formula	case	theory	remark	ICOHP_avg(H–Ru) for fcc-hollow H adatoms each bound to 3 Ru [eV]	avg. H-Ru ICOBI bond order (fcc hollow, added H bonded to 3 Ru)
initially bare Ru(0001), after adsorbing 7.9 H per nm²	0.76 nm² cell	r²SCAN+rVV10	from a provisional projection	-1.60	0.23